At the r2SCAN meta-GGA level, Co12Pr2P7 (space group P-6, No. 174) shows a density of states at the Fermi energy of 0.39 per eV per atom.